First-principles data

arsenic monosulfide (AsS) (Pbcn) was studied in the single-layer tool (HSE06, on r2SCAN+D4's structure), where its HSE06 energy gap of a single layer in vacuum equals 2.22 eV.